Compound; Space group; Method; Remark; Result
(20-1) Lu3Cu4Sn4 surface; C2/m, #12; r²SCAN; on (20−1), nearest to Lu and Sn; "energy barrier for NH3 dissociation from the molecularly adsorbed state (r²SCAN) 1.23 eV; E_TS for NH3 dissociation in r2SCAN -0.07 eV; r2SCAN energy of NH3 fragments coadsorbed on neighboring sites -0.89 eV"
(112) ThCuSb2 surface; P4/nmm, #129; r²SCAN; on (112), nearest to Cu and Th; "energy barrier for NH3 dissociation from the molecularly adsorbed state (r²SCAN) 0.89 eV; E_TS for NH3 dissociation in r2SCAN -0.35 eV; r2SCAN energy of NH3 fragments coadsorbed on neighboring sites -1.65 eV"
(001) LaNi3CuZn surface; P2/m, #10; r²SCAN; -; "energy barrier for NH3 dissociation from the molecularly adsorbed state (r²SCAN) 0.72 eV; kinetic barrier to dissociative adsorption of NH3 gas with the r2SCAN meta-GGA 0.02 eV; r2SCAN energy of NH3 fragments coadsorbed on neighboring sites -1.88 eV; E_TS for NH3 dissociation in r2SCAN 0.02 eV; r2SCAN-calculated energy of nondissociative adsorption of NH3 -0.70 eV"
(001) ScFe2Si2 surface; I4/mmm, #139; r²SCAN; on (001), nearest to Sc and Si; "energy barrier for NH3 dissociation from the molecularly adsorbed state (r²SCAN) 0.71 eV; E_TS for NH3 dissociation in r2SCAN -0.39 eV; r2SCAN energy of NH3 fragments coadsorbed on neighboring sites -1.10 eV"